Computed values

[PBEsol] Cd2Sn2HgTe5 [P-1]: mean atomic volume = 28.4 Å³ per atom
[MACE-MPA-0 (machine-learned potential)] Li3TaS3Te [R3m, #160] (remark: without LO-TO splitting): ω_max(Γ) = 435 cm⁻¹
[PBEsol] Y2Ni3MnGe4 (yttrium nickel manganese germanide) [P-4m2, #115], under biaxial strain of -1.6% in the (001) plane: magnetic moment per atom = 0.22 Bohr magnetons per atom
[DD-RSH-CAM] O2BrF [Cc, #9]: calculated direct band gap = 7.100 eV